DFT results

PtCoLa4 (C2/c) was studied in r2SCAN meta-GGA, where its optical reflectivity R at 450 nm equals 48 %, its optical reflectivity R at 550 nm equals 51 %, its optical reflectivity R at 633 nm equals 51 % and its optical reflectivity R at 650 nm equals 51 %.